DFT results

When hexagonal Y3NaSiS7 [P63] is calculated with HSE06, the computed Eg^dir is 3.34 eV and the computed fundamental gap including spin–orbit effects is 3.13 eV.
We ran r2SCAN on monoclinic Mo2LaSbO9 [C2/c] and found that its electron DOS mass mde is 4.4 m_0, its conduction-band effective DOS at 300 K is 2.3e+20 cm⁻³, its energy offset of the second conduction band from the first is 0.00 eV, its mh is 9.5 m_0, its mdh* is 5.7 m_0 and its effective valence band density of states (300 K) is 3.4e+20 cm⁻³.
When tetragonal IrCo4Fe [P4/mmm] is calculated with r2SCAN, the V/N is 12 A^3/atom.
When hexagonal La2Ge [P-62m] is calculated with r2SCAN, the elastic modulus c11 is 76.0 GPa, the elastic modulus c12 is 38.3 GPa, the elastic modulus c13 is 31.6 GPa, the elastic modulus c33 is 76.8 GPa and the elastic modulus c44 is 24.2 GPa.